First-principles data

Within HSE12s, a (11-20) film of BaLa3 (about 11 Å thick, with Eu for the outermost Ba) is found to have a net magnetic moment μ of 0.7 Bohr magnetons per atom.
Within GGA-PBEsol, the (100) surface of RbKSc2As2O in I4mm (8.7 Å film) is found to have a CBM depth below vacuum of 2.0 eV.
A neutral Ba monovacancy (site 3 of 3) in Ba3MgTaNbO9 in P3m1 (30-atom supercell, elemental reference states) was studied in GGA-PBEsol (remark: doubtful), where its defect formation enthalpy ΔHf equals 9.1 eV.
Within MACE-MPA-0 (machine-learned potential), Ba3Ni2O6 in I4/mmm is found to have a Hill shear modulus of 42.69 GPa, a polycrystalline Young's modulus (Hill) of 109.9 GPa, a stiffness matrix element C11 of 129.7 GPa, a stiffness matrix element C12 of 70.37 GPa, a stiffness matrix element C13 of 54.22 GPa and a stiffness matrix element C33 of 158.8 GPa.
Sb on the As site in Al3BP3As in Pmm2 (1 of 4 replaced) was studied in HSE, where its calculated max. energy gap near EF equals 1.120 eV and its calculated HOMO-LUMO energy gap ΔEHL equals 1.120 eV.
MgZr3Ti2 in P4/mmm was studied in HSE, where its near-Fermi-level density of states (DOS, window half-width ≈ 0.2 eV) equals 0.740 states/eV per atom.
Within r2SCAN+D4, Al3BNP3(010) surface in Cm (slab thickness = 3.5 Å) is found to have an E_surf of 0.6 J/m^2.
Within r²SCAN, the (001) surface of YNbSi in P4/nmm (15.4 Å film) is found to have a near-Fermi-level density of states (DOS, window half-width ≈ 0.2 eV) of 0.810 states/eV per atom.
Within HSEsol, NaLuSeS in P2/m is found to have a calculated band gap Eg of 2.8 eV.
Within HSE, Mn4AlC2As(11-20) surface in P-6m2 (slab thickness = 5.8 Å) (remark: doubtful) is found to have a workfunction of 4.3 eV.
SrRuSn3 in I4mm was studied in PET-OMat-S (machine-learned potential) (remark: doubtful: the cell is unstable against strain in DFT), where its stiffness matrix element C44 equals 14.72 GPa, its Hill-averaged Poisson ratio equals 0.367, its longitudinal wave speed cL in a polycrystal equals 3.488 km s⁻¹, its shear sound speed (polycrystalline) equals 1.597 km s⁻¹ and its Debye temperature ΘD from the average sound velocity equals 179.3 K.
Hf2Pd2Te7Cl in Cm (far configuration) was studied in rVV10, where its near-Fermi-level density of states (DOS, window half-width ≈ 0.4 eV) equals 0.469 states/eV per atom and its pair interaction energy (negative = attractive) equals -0.516 eV.
Bi substituting for Zn in LiNbO3-type ZnSnO3 in R3c (1 in 8) was studied in r2SCAN+rVV10, where its substitutional energy equals 3.2 eV.
InAl2As3 in Cc was studied in PET-OMat-S (machine-learned potential) (remark: without LO-TO splitting), where its highest-frequency Γ mode without LO–TO splitting equals 344 cm-1.
Within GGA-PBEsol, Fe4Co3(0001) surface in R-3m (slab thickness = 11.3 Å) is found to have a calculated band gap Eg of 0.0 eV.
Within HSE, YPt2In(010) surface in P2_1/m (slab thickness = 8.7 Å) is found to have a near-Fermi-level density of states (DOS, window half-width ≈ 0.2 eV) of 0.344 states/eV per atom.
Within HSE, the (010) surface of CuGeSiP3 in Cm (3.7 Å film) is found to have an IP of 5.7 eV.
Within PBEsol+SOC, TiSi3O8 in C2 is found to have a calculated max. energy gap near EF of 4.401 eV and a calculated HOMO-LUMO energy gap ΔEHL of 4.401 eV.
Within HSE, BaPdZn2 in R3m is found to have a calculated band gap Eg of 0.0 eV.
Within DFT-LDA, SrY2Al9 in R-3m is found to have a near-Fermi-level density of states (DOS, window half-width ≈ 0.4 eV) of 0.448 states/eV per atom.
Within HSE, Sn on the In site (site 2 of 2) in Ti4AuIn3 in P4/mmm (1 of 12 replaced) (remark: doubtful: it includes the strain energy of another functional's geometry) is found to have a substitutional energy of -0.1 eV.
Within r²SCAN, a neutral Cd monovacancy (4-fold site) in Cd2OS in Cmc2_1 (32-atom simulation cell) is found to have a maximum displacement of a host atom from its unrelaxed position of 0.366 Å.
Within PET-OMat-S (machine-learned potential), CoPt6Ni5(010) surface in Cmmm (slab thickness = 11.4 Å) is found to have an E_surf of 2.1 J/m^2.
Within GGA-PBEsol, P substituting for Ge in SiGe in Pnnm (1 in 16) is found to have a calculated max. energy gap near EF of 0.412 eV and a calculated HOMO-LUMO energy gap ΔEHL of 0.000 eV. Measurements on Si0.5Ge0.5 (alloy, amorphous) find an optical gap of 1.43 eV (film, hydrogenated a-Si,Ge:H, about 50 at.% Ge, magnetron sputtered, Tauc plot).
Se substituting for As (site 2 of 2) in InGa2P2As in P3m1 (1 in 6) was studied in GGA-PBEsol (remark: doubtful), where its substitutional energy equals 0.3 eV.
Ti7Rh(100) surface in Immm (slab thickness = 4.6 Å) was studied in HISS, where its workfunction equals 3.4 eV.
Within HSE, copper molybdate(110) surface in Cmcm (slab thickness = 9.6 Å) (remark: doubtful) is found to have an E_surf of 2.1 J/m^2.
MnFe3PtPd(110) surface in Pmm2 (slab thickness = 6.4 Å) was studied in HSE, where its workfunction equals 4.5 eV.
Cd substituting for In in ZrRhNiIn in F-43m (1 in 8) was studied in optB86b-vdW, where its near-Fermi-level density of states (DOS, window half-width ≈ 0.4 eV) equals 0.786 states/eV per atom.
A neutral Si vacancy in Y3PdZn3Si2 in P31m (27-atom cell, from the pure elements) was studied in PET-MAD-S 1.6 (machine-learned potential), where its defect formation enthalpy ΔHf equals 2.4 eV.
ThP2S6(101) surface in P4_2/m (slab thickness = 11.3 Å) was studied in r2SCAN+SOC, where its CBM depth below vacuum equals 4.2 eV.
Within SCAN+rVV10, P substituting for S in Pd2InS3 in P-3m1 (1 in 18) is found to have a near-Fermi-level density of states (DOS, window half-width ≈ 0.4 eV) of 0.350 states/eV per atom.